Simulation summary

Bi2O6S (001) (space group C2/c), 7.8-Å-thick slab
functional: HSE06
γ_surf: 0.29 J m⁻²